First-principles data

Li₂SrOsCl₈ (P1̄, No. 2)
functional: r2SCAN+rVV10
electron effective mass: 44.00 electron masses

Mg₄Rh₅Ge (P4/mmm, No. 123)
functional: r²SCAN
colour CIELAB (L*): 79
colour CIELAB (a*): -2
colour CIELAB (b*): 7
colour CIELAB (C*): 7

Cr₂TiTe₆ (C2/m, No. 12)
functional: HSE
calculated band gap: 0.00 eV

Y4Al4O11 (Pm)
functional: HSE
calculated least direct gap: 2.89 eV
calculated band gap with spin-orbit coupling: 2.81 eV

ErCd₂ (P6/mmm, No. 191)
functional: r²SCAN
states at the Fermi level: 0.62 per eV per atom

NH4Li(NH3)4PNH2S3·NH3 (P-1)
functional: r2SCAN+rVV10
formation energy: -0.47 eV per atom

MgHf4GaC2 (P-6m2)
functional: r²SCAN
volume: 17.2 Å³ per atom

BaAu5 (R32)
functional: r²SCAN
interband ε2 (3 eV): 7.5
interband ε2 (5 eV): 6.2